Simulation summary

Task: estimate the r2SCAN+rVV10 result for HfCl4 adsorbed on a full inhibitor layer of dichlorodimethylsilane (bound by SiMe2Cl2 + H* → SiC2H6Cl* + HCl; 2.6 per nm²), less one molecule per cell, on amorphous Si3N4 with 4.3 NH2 and 4.3 NH per 100 Å² of surface (lateral cell area: 1.16 nm²) (remark: not checked against measurements; one patch of a glass that a learned potential made; the slab has a lower form).
Answer: molecular ΔE_ads (negative for binding) -1.68 eV

Q: What does r2SCAN on HSE06 geometries give for a N interstitial defect in monoclinic hafnium oxide (P2_1/c) (charge +2, spin 1/2, about C1 symmetry, nucleus: Hf with 7 O at 2.06 to 2.27 Å and 1 N at 2.40 Å, 2.4 Å from the atom with the most spin) (remark: the isotropic part lacks core polarization)?
A: The ¹⁷⁷Hf isotropic hyperfine parameter a_iso is -8.86 MHz and the ¹⁷⁷Hf dipolar HFC A_dip (A∥ = A_iso + 2A_dip) is -0.76 MHz.

Q: What does r2SCAN on r2SCAN+rVV10 geometries give for an In atom (bonded to 3 Cl, and to O of the surface) of intact adsorbed InCl3 on low-cristobalite SiO2 (101) facet terminated by single silanols at 4.9/nm² (adsorbed at a surface density of 0.61 × 10¹⁴ per cm²)?
A: The Bader charge on In in the ground state is 1.69 e, the Bader charge of In with the core hole (hole charge included) is 2.08 e and the gain in QTAIM electron population of the adsorbate due to the core hole (exaggerates the charge transfer) is 0.11.

Q: What does PBEsol (partly with r2SCAN force constants) + T-matrix and Boltzmann transport give for a Ba-on-Al substitution in α-alumina (defect charge -1, Ba in a relaxed off-site position, scattering by free carriers excluded, 1e20 defects per cm³, at 300 K within the RTA) (remark: the same calculation in r2SCAN missed its lab check on dopants that give free carriers; the defect's scattering is probably a little low)?
A: The phonon frequency f_50 at 50% of the accumulated κph is 4.6 THz and the phonon MFP Λ at κ_cum/κL = 50% is 35 nm.

Q: What does r2SCAN+rVV10 give for zinc-blende-type Al0.83Sc0.17N alloyed with Gd at a cation fraction of 12.5% (zero stress, one Al34Sc8Gd6N48 special quasirandom structure (SQS))?
A: The effective CN of N is 3.7 and the d_mean(N), bond length is 1.950 Å.

Task: estimate the r2SCAN+rVV10 result for (In, Ta) co-doped monoclinic HfO2 (P21/c) with 12.5% In and 12.5% Ta on the cation sites (zero stress, one Hf24In4Ta4O64 special quasirandom structure (SQS)).
Answer: Z*(In), mean 3.62 e, Z*(Hf), mean 5.17 e, Z*(Ta), mean 6.18 e and Z*(O), mean -2.55 e

Q: What does r2SCAN-D4/SMD//B3LYP-D4 give for the reaction H3PO4 + Sn(OH)3(NHSn(OH)3) → Sn(OH)3(OP(O)(OH)2) + Sn(OH)3(NH2) in aqueous solution (undissociated species, c = 1 mol/L, pure H2O as implicit solvent only) (remark: checked against only a few measurements)?
A: The ΔG at 25 °C is -26.6 kJ mol⁻¹.

Q: What does HSE06 on r2SCAN+rVV10 geometries give for orthorhombic antipolar ZrO2 (space group No. 61, Pbca) containing titanium on 6.25% of its cation sites (-3% biaxial strain relative to the polar phase's (001) plane, lowest-energy orientation for this phase, one Zr30Ti2O64 SQS cell) (remark: not checked against measurements)?
A: The highest occupied level relative to that of the polar Pca2_1 film, aligned at the anions is -0.19 eV and the CBM position referenced to the CBM of the polar Pca21 film, using anion alignment is -0.23 eV.